* single Mo atom adsorbed on a pseudomorphic Zn bilayer on Cu(111): transition-state theory on r2SCAN+rVV10 (remark: not checked against measurements; the adatom is metastable, as it's lower once it enters or rearranges the surface; functionals disagree on its spin; the added element's arrangement is assumed) per-path rate constant for hopping in the lowest-barrier direction at 25 °C 4.5e+11 s⁻¹
* reaction Rh(EtCp)(chd)* + O* → Rh(cyclo[CH2CHCHCHCHCH])(EtCp)* + OH* on Rh(111), chd: 1,3-cyclohexadiene: rev-vdW-DF2 stretched C-H bond length in the TS geometry (bond breaking) 1.41 Å, length of the forming H-O bond in the transition state 1.18 Å, abs(ν_imag) at the TS, rigid slab 1134 cm⁻¹, total net Bader charge of the adsorbed species in the TS geometry -0.53 e, E_ZPE(TS) − E_ZPE(IS) -0.21 eV
* gas-phase reaction SnH3(vinyl) → SnH4 + C2H2: transition-state theory on r2SCAN-D4//PBE0-D3(BJ) (remark: not checked against measurements) log10 of the high-pressure-limit unimolecular rate constant k∞ in s⁻¹ at 200 °C -22.6, log10 of the high-pressure-limit unimolecular rate constant k∞ in s⁻¹ at 300 °C -16.2, log10 of the high-pressure-limit unimolecular rate constant k∞ in s⁻¹ at 400 °C -11.6
* non-crystalline SiO2 with 4.1 surface OH groups per square nanometer, tetrakis(dimethylamido)hafnium adsorbed on a full inhibitor layer of 1,3-dimethylimidazol-2-ylidene (bound by IMe + H* → C5H9N2*; 0.7 per nm²), surface cell area 1.45 nm²: r2SCAN+rVV10 (remark: one patch of a glass that a learned potential made; the slab has a lower form) d(N_ads–H_surf), shortest 1.58 Å, d(Hf_ads–O_surf), shortest 2.26 Å, precursor Hf height above the top non-hydrogen atom of the undisturbed layer 0.9 Å, q_Bader of the adsorbed molecule 0.06 e